Simulation summary

monoclinic BaCu₂ThSe₄ [C2/m] by r²SCAN => r2SCAN electronic dielectric constant 7.07
Cu6TaVS8 [F-43m] by r²SCAN => r2SCAN electronic dielectric constant 6.29